DFT results

## reaction CH3C(CH2)C(CH3)CH2O* → dmbd* + O* on Ru(10-15), dmbd: 2,3-dimethylbutadiene
RPBE//rev-vdW-DF2 results
remark: not checked against measurements
reaction energy (each species adsorbed separately): -1.20 eV

## the reaction CHCHCHCH* → CHCHCCH* + H* on Si-terminated hexagonal MoSi2(10-11)
rev-vdW-DF2 results
remark: not checked against measurements
reaction energy (each species adsorbed separately): -0.34 eV